Computed values

| Compound | Method | d_min(C–Rh), adsorbate C to surface Rh [Å] | r(C–C) within the adsorbate [Å] | d_C–H of the adsorbed species [Å] |
|---|---|---|---|---|
| CH2C_ads on rhodium (100) | rev-vdW-DF2 | 2.09 | 1.42 | 1.10 |